Computed values

InSb2Te4 (Cmcm, no. 63) by r²SCAN+rVV10 => colour CIELAB (L*) 86, colour CIELAB (a*) -2, colour CIELAB (b*) -1, colour CIELAB (C*) 2
BaRh2Sn2 intermetallic (I4/mmm, no. 139) by DFT (r2SCAN) => calculated band gap with spin-orbit coupling 0.00 eV
YPt2Cu2 intermetallic (I4/mmm, no. 139) by DFT (r2SCAN) (remark: metallic, and in good metals electrons carry most of the heat) => bulk over shear modulus 4.13, longitudinal sound speed 3.99 km/s, transverse sound speed 1.71 km/s, mean sound speed 1.93 km/s, Debye temperature 222 K, minimum lattice thermal conductivity 0.62 W/(m K)
Fr2Al2As2O7 (Imm2, no. 44) by DFT (r2SCAN) => nearest neighbours (Al–O) 1.72 Å, nearest neighbours (As–O) 1.76 Å, nearest neighbours (Fr–O) 3.12 Å
Sc2Ir5AlB2 (scandium iridium aluminum boride) (P4/mbm, no. 127) by DFT (r2SCAN) => volume 13 Å³/atom
Sr4Mg3In intermetallic (P4/mmm, no. 123) by DFT (r2SCAN) => interband ε2 (3 eV) 4.9, interband ε2 (5 eV) 1.9
Cs3K(SeO3)2 (P-3m1, no. 164) by DFT (r2SCAN) => field gradient Vzz (O) 13.6 ×10²¹ V/m², field gradient's asymmetry (O) 0.08, quadrupole coupling size (O) 8.45 MHz, highest NQR line (O) 2.53 MHz
VNi6Pt5 intermetallic (Immm, no. 71) by DFT (r2SCAN) => states at the Fermi level per eV per atom of its element (V 3d) 1.06, states at the Fermi level per eV per atom of its element (Ni 3d) 1.13, states at the Fermi level per eV per atom of its element (Pt 5d) 0.61
Sc2RhZn intermetallic (Fm-3m, no. 225) by DFT (r2SCAN) => unscreened plasma energy of free electrons 5.38 eV, lowest plasmon 13.41 eV, plasmonic quality −ε1/ε2 at 633 nm 0.07, sunlight absorbed by an opaque piece 42 %, daylight through a 10 nm film 49 %, mean interband ε2 from 800 to 2500 nm 25
SrInBr2Cl (P2_1/m, no. 11) by r²SCAN+rVV10 => mean electron effective mass 1.20 m_e
Pb2TmSbO6 (R-3) by hybrid DFT (HSE06) (remark: 4f levels left out) => calculated least direct gap 3.99 eV
C17H13NO4Ti (P2_1, no. 4) by r²SCAN+rVV10 => distance to the next valence band 0.00 eV